When ordered Al0.5In0.5 in #123 is calculated with PET-MAD-S 1.6 (machine-learned potential) (remark: doubtful: the cell and its end members may not have kept one structure), the energy of mixing from Al and In in the Fm-3m structure is 191.7 meV/atom.